When SnIn4Mg4 (space group I4/mmm) is calculated with r²SCAN, the formation energy from the elements is -0.07 eV atom⁻¹. We ran GGA-PBEsol on VCa2O4 (space group Pbam) (remark: doubtful: the gap is so narrow that the bands may be inverted) and found that its electron band mass is 3.98 m_e. When a neutral selenium-on-sulfur antisite defect (next to 2 Mo and 1 W) in Mo3WS2Se6 (space group Pm) (simulation box of 24 atoms) is calculated with r2SCAN+rVV10, the mean outward relaxation of the nearest neighbours around the defect is 0.024 Å and the maximum atomic displacement in the host lattice is 0.026 Å. We ran GGA-PBEsol on the (110) facet of SnSSe (space group F-43m) (9.4 Å thick layer) and found that its conduction band minimum below the vacuum level is 5.11 eV. When the (11-20) facet of ZnMgSr (space group P-6m2) (7.2 Å thick layer) is calculated with GGA-PBEsol, the calculated bandgap is 0.00 eV. We ran r²SCAN on the (110) facet of Ni2Sc3Mg2 (space group Cmmm) (3.6 Å thick layer) and found that its work function Φ is 3.58 eV. We ran HISS+SOC on a (110) film of MgPtIn (about 11 Å thick, with Cd for the outermost In) and found that its calculated bandgap is 0.00 eV. When a nickel substitutional on zinc in ZnY4Se3 (space group Pm-3m) (on 1 of 4 sublattice sites) is calculated with MACE-MPA-0 (machine-learned potential), the substitution energy E_sub is 0.18 eV. When AgYS2 (space group P-42_1m) is calculated with optB86b-vdW, the harmonic mean of the directional hole effective masses is 0.670 m_e. We ran r2SCAN+D3(BJ)-ATM on CuAgRuO4 (space group Imma) and found that its DOS near EF (about ±0.4 eV) is 0.235 states/eV per atom, its spin polarization near the Fermi level is -10.84 % and its largest local magnetic moment (spin contribution) is 1.599 Bohr magnetons. We ran LDA on a zinc substitutional on gold (4-fold site) in Al4Au3Sr2Sb (space group P-4m2) (on 1 of 12 sublattice sites) and found that its DOS near EF (about ±0.4 eV) is 0.418 states/eV per atom. When the (001) facet of YbCsI3 (space group Pnma) (4.2 Å thick layer) is calculated with GGA-PBEsol, the specific surface energy is 0.22 J/m². When Mn3ReO6 (space group P21/c) is calculated with r2SCAN+rVV10 (remark: not the ground state; doubtful), the calculated bandgap is 0.00 eV. We ran HSE on the (110) facet of InZnRhZr (space group F-43m) (6.9 Å thick layer) and found that its calculated bandgap is 0.00 eV. When ZnCd3STe3 (space group Amm2) is calculated with sX-LDA, the calculated largest eigenvalue gap in the neighborhood of the Fermi level is 0.540 eV and the calculated electronic gap between occupied and empty levels is 0.540 eV. We ran r²SCAN on a vanadium substitutional on silicon in beta-SiC (dopant: V, 6.25%) and found that its total magnetic moment per cell is 1 Bohr magnetons and its largest local magnetic moment (spin contribution) is 0.838 Bohr magnetons. We ran optB88-vdW on the (101) facet of PbBaCl4 (space group P4/mmm) (12.2 Å thick layer) and found that its specific surface energy is 0.34 J/m². When Pd2LaSbP (space group Cmme) is calculated with GGA-PBEsol, the DOS near EF (about ±0.4 eV) is 0.370 states/eV per atom. We ran r2SCAN+D3(BJ)-ATM on TiSe (space group P-6m2) and found that its DOS near EF (about ±0.4 eV) is 0.309 states/eV per atom. We ran sX-LDA on the (100) facet of Bi3SbS6 (space group Cmc2_1) (10.9 Å thick layer) (remark: doubtful: the cells may differ in a second way, such as a distortion that only some of them made, so their differences needn't come from the stated change) and found that its VBM depth below vacuum is 5.69 eV. We ran optB88-vdW on the (110) facet of In2Ir (space group Fm-3m) (8.9 Å thick layer) (remark: doubtful: it includes the strain energy of another functional's geometry) and found that its specific surface energy is 1.05 J/m². We ran r²SCAN on the (11-20) facet of AlPtLa2 (space group R3m) (6.8 Å thick layer) and found that its calculated bandgap is 0.00 eV. When the (100) facet of TaSiP (space group P4/nmm) (8.5 Å thick layer) is calculated with r²SCAN, the nearest-neighbor distance averaged over all atoms is 2.502 Å, the height difference between the highest and lowest nuclei in the film is 7.014 Å and the closest atom–atom distance is 2.439 Å. We ran HSE on Nb5ScHf2C8 (space group P1) (near pair) (remark: doubtful: it includes the strain energy of another functional's geometry) and found that its energy of the pair relative to the two isolated defects is -0.095 eV. We ran GGA-PBEsol on the (010) surface of Mg3Zn3Ga2 (space group Cmcm) (10.2 Å film) and found that its DOS near EF (about ±0.2 eV) is 0.339 states/eV per atom. When a slab cut parallel to the (10-10) plane of Zn2Cd3MgS6 (thickness ≈ 12 Å, indexed as {11-20} in the underlying hexagonal cell, Te substituted for the outermost S) is calculated with HSE, the VBM depth below vacuum is 6.56 eV. We ran r²SCAN on Br substituting for O in 2H-BaNiO3 (space group P63/mmc) (2.78% Br) and found that its total magnetic moment per cell is 1 Bohr magnetons and its largest local magnetic moment (spin contribution) is 0.427 Bohr magnetons. We ran r²SCAN on GaPt3Sr2Si4 (space group P-4m2) and found that its DOS near EF (about ±0.4 eV) is 0.349 states/eV per atom. When the (110) facet of CuPd2Mg (space group Fm-3m) (4.3 Å thick layer) is calculated with r2SCAN+SOC, the work function Φ is 4.30 eV. When a niobium substitutional on zirconium in ordered Zr0.25Ti0.75Au (space group P4mm) (on 1 of 4 sublattice sites) is calculated with SevenNet-l3i5 (machine-learned potential), the substitution energy E_sub is 0.73 eV. When CuGdO2 (space group R-3m) is calculated with SevenNet-l3i5 (machine-learned potential), the G_VRH is 29.59 GPa, the polycrystalline Young's modulus (Hill) is 81.53 GPa, the single-crystal elastic constant C11 is 153.0 GPa, the single-crystal elastic constant C12 is 62.18 GPa, the single-crystal elastic constant C13 is 87.56 GPa and the single-crystal elastic constant C33 is 268.8 GPa. We ran N12 on the (010) facet of CdCu2GeSeTe3 (space group Cm) (8.5 Å thick layer) and found that its calculated bandgap is 0.82 eV.